Task: estimate the N12 result for the (11-20) facet of ordered Hg0.4Zn0.6Se0.2Te0.8 (R3m, rhombohedral) (4.4 Å film) (remark: doubtful: it includes the strain energy of another functional's geometry).
Answer: E_surf 0.09 J/m^2

Task: estimate the CHGNet 0.3.0 (machine-learned potential) result for the (110) facet of zircon-type HoPO4 (4.9 Å film).
Answer: E_surf 0.75 J/m^2

Q: What does DFT-r2SCAN give for the (110) surface of La4AgIn (P4/mmm) (5.5 Å film)?
A: The E_surf is 0.69 J/m^2.

Task: estimate the DFT-r2SCAN result for the (001) facet of TiSbTe (Immm, orthorhombic) (12.9 Å film).
Answer: E_surf 1.39 J/m^2

Q: What does rMS-RPBEl give for the (110) facet of LiCu2Si (Fm-3m, cubic) (6.0 Å film) (remark: doubtful: it includes the strain energy of another functional's geometry)?
A: The E_surf is 1.13 J/m^2.

Task: estimate the r2SCAN+SOC result for the (111) facet of CrIr3 (Pm-3m, cubic) (6.5 Å film) (remark: doubtful: it includes the strain energy of another functional's geometry).
Answer: E_surf 2.56 J/m^2

Task: estimate the BEEF-vdW result for the (100) facet of LaPtGa2Al (Imm2, orthorhombic) (8.5 Å film) (remark: doubtful: it includes the strain energy of another functional's geometry).
Answer: E_surf 1.17 J/m^2

Q: What does DFT-r2SCAN give for the (11-20) surface of CdHg3ZnTe5 (R3m) (9.1 Å film)?
A: The E_surf is 0.17 J/m^2.

Q: What does vdW-DF-cx give for the (100) facet of CaPtCuGa2 (I-4m2, tetragonal) (6.2 Å film) (remark: doubtful: it includes the strain energy of another functional's geometry)?
A: The E_surf is 1.29 J/m^2.

Task: estimate the DFT-r2SCAN result for the (100) facet of ZrTaC2 (P4/nmm, tetragonal) (6.4 Å film).
Answer: E_surf 3.36 J/m^2

Task: estimate the DFT-r2SCAN result for the (101) facet of Mg4NiCu (P4/mcc, tetragonal) (6.0 Å film).
Answer: E_surf 1.10 J/m^2

Q: What does r2SCAN+D4 give for the (001) facet of Ag2SO3 (P21/c, monoclinic) (4.7 Å film)?
A: The E_surf is 0.49 J/m^2.

Q: What does r2SCAN+SOC give for the (110) facet of TaV2Ru (F-43m, cubic) (6.5 Å film) (remark: doubtful: it includes the strain energy of another functional's geometry)?
A: The E_surf is 2.95 J/m^2.

Task: estimate the DFT-HSE06 result for the (100) facet of La4GaSb (C2/c, monoclinic) (12.3 Å film) (remark: doubtful: it includes the strain energy of another functional's geometry).
Answer: E_surf 1.02 J/m^2

Q: What does SevenNet-0 (machine-learned potential) give for the (110) facet of Pt3Au (Pmmm, orthorhombic) (6.9 Å film)?
A: The E_surf is 1.36 J/m^2.

Task: estimate the DFT-r2SCAN result for the (100) facet of NiAg2Al4 (I4mm, tetragonal) (4.3 Å film) (remark: doubtful: it includes the strain energy of another functional's geometry).
Answer: E_surf 1.33 J/m^2

Task: estimate the DFT-PBEsol result for the (010) facet of Ca6Pd5Ag (Cmmm, orthorhombic) (7.4 Å film).
Answer: E_surf 0.84 J/m^2

Task: estimate the DFT-HSE06 result for the (100) facet of Pb2HgS3 (C2/m, monoclinic) (12.0 Å film).
Answer: E_surf 0.21 J/m^2

Q: What does MACE-MPA-0 (machine-learned potential) give for the (100) facet of NdZnAsO (P4/nmm, tetragonal) (4.0 Å film)?
A: The E_surf is 0.77 J/m^2.

Task: estimate the DFT-r2SCAN result for the (110) facet of Bi2Pd (Fm-3m, cubic) (9.5 Å film).
Answer: E_surf 0.56 J/m^2

Task: estimate the DFT (LDA) result for the (11-20) facet of Na2SrO2 (P-3m1, trigonal) (9.4 Å film) (remark: doubtful: it includes the strain energy of another functional's geometry).
Answer: E_surf 1.09 J/m^2

Q: What does DFT-PBEsol give for the (110) surface of Ra2PbTeO6 (Fm-3m) (12.3 Å film) (remark: doubtful: the cell isn't fully relaxed)?
A: The E_surf is 0.61 J/m^2.

Task: estimate the r2SCAN+D4 result for the (100) surface of AgInBi (Immm) (8.3 Å film).
Answer: E_surf 0.71 J/m^2

Task: estimate the PET-OMAD-S (machine-learned potential) result for the (100) facet of NbW2Mo4 (I4mm, tetragonal) (4.7 Å film) (remark: doubtful: the cell's symmetry or starting geometry may have kept it from a lower structure).
Answer: E_surf 3.65 J/m^2

Task: estimate the rMS-RPBEl result for the (11-20) facet of CaMgCu2P2 (P-3m1, trigonal) (7.9 Å film) (remark: doubtful: it includes the strain energy of another functional's geometry).
Answer: E_surf 0.75 J/m^2

Q: What does DFT-r2SCAN give for the (100) facet of YPt2Si (Pnma, orthorhombic) (7.3 Å film)?
A: The E_surf is 1.87 J/m^2.

Q: What does rigid-ion Morse (force field) give for the (0001) facet of NiGeO3 (R-3, rhombohedral) (4.5 Å film)?
A: The E_surf is 1.19 J/m^2.

Q: What does DFT-r2SCAN give for the (100) surface of RhNbO4 (I41md) (10.1 Å film)?
A: The E_surf is 1.20 J/m^2.

Task: estimate the r2SCAN+D3(BJ)-ATM result for the (101) facet of Hf2CN (I41/amd, tetragonal) (8.1 Å film).
Answer: E_surf 2.63 J/m^2

Q: What does BEEF-vdW give for the (100) facet of ZrPd2Cu (I4/mmm, tetragonal) (5.9 Å film) (remark: doubtful: it includes the strain energy of another functional's geometry)?
A: The E_surf is 1.84 J/m^2.

Task: estimate the vdW-DF result for the (100) facet of YTaAl (P4/nmm, tetragonal) (6.1 Å film) (remark: doubtful: it includes the strain energy of another functional's geometry).
Answer: E_surf 1.70 J/m^2

Task: estimate the DFT (LDA) result for the (010) facet of Y5S6 (C2/m, monoclinic) (5.8 Å film) (remark: doubtful: it includes the strain energy of another functional's geometry).
Answer: E_surf 1.76 J/m^2